Calculated properties

crystal	symmetry	method	magnetization M [μB/atom]
Ba13 O48 Ta16	P4/mmm	r2SCAN	0.00
Be(BH4)F	Cmc21	r2SCAN+rVV10	0.00